rock-salt cobalt mononitride by WC (remark: doubtful: it includes the strain energy of another functional's geometry) → relative energy vs. the sphalerite-type polymorph 348.4 meV/atom
wurtzite magnesium sulfide (P6$_3$mc) by PET-OMAD-S (machine-learned potential) → relative energy vs. the sphalerite-type polymorph -6.93 meV/atom